Computed values

Task: estimate the r2SCAN+rVV10//rev-vdW-DF2 result for the reaction Ru(cymene)(chd)* + O* → Ru(cymene)* + cyclo[CH(O)CH2CH2CHCHCH]* on Ru(10-15) (chd: 1,3-cyclohexadiene, cymene: p-cymene) (remark: the same calculation in rev-vdW-DF2 missed its lab check; the barrier may be far too high, as the path may not begin at the reactant's lowest pose).
Answer: barrier height from the separately adsorbed reactants 3.20 eV

Q: What does RPBE//rev-vdW-DF2 give for the reaction MoH2Cp2* + H* → MoH2(Cp)* + CpH* on Mo(321) (remark: only an estimate, as no saddle converged)?
A: The barrier height from the separately adsorbed reactants is 1.90 eV.

Task: estimate the optB88-vdW//rev-vdW-DF2 result for the reaction Rh(hfac)* + O* → Rh* + CF3C(O)2CHC(CF3)O* on Rh(111) (hfac: hexafluoroacetylacetonate) (remark: the same calculation in rev-vdW-DF2 missed its lab check; the saddle is only one stage's, and another may be higher; DFT didn't follow the whole path).
Answer: barrier height from the separately adsorbed reactants 1.49 eV